Calculated properties

compound, functional, remark, energy relative to the Pa-3 phase [meV atom⁻¹]
CdI2-type nickel ditelluride, PBE+D3(BJ), doubtful, -34.18